the oxidation of the Si-Ge bond in the SiGe cluster model SiF3-Ge(SiH3)3 by aqueous peracetic acid (3 further explicit waters, etchant at 1 mol/L, multistep oxidation) was studied in ωB97M-V/C-PCM//B3LYP-D4 (remark: this method missed its lab check; ωB97M-V's barriers for Ge and SiGe are far above those from measured etch rates), where its largest free energy barrier at 25 °C measured from the reactants or any preceding minimum equals 63.5 kJ/mol and its log10 of the reaction rate per bond in 1/s from the Eyring equation at 25 °C with 1 M etchant equals 1.7.